{"formula": "self-trapped-hole peroxide state (q = +2) in amorphous InGaZnO₄", "case": "charge +2, as a peroxide ion, with O bonded to Zn at 1.98 Å, Zn at 2.15 Å, and O bonded to Ga at 1.96 Å, Zn at 2.04 Å", "xc": "r2SCAN", "remark": "a learned potential made the glass; the holes would rather be in the valence band", "O–O bond length [angstrom]": 1.509, "highest harmonic wavenumber of the defect with the host atoms frozen [cm⁻¹]": 794, "Bader charge averaged over those O atoms [e]": -0.69}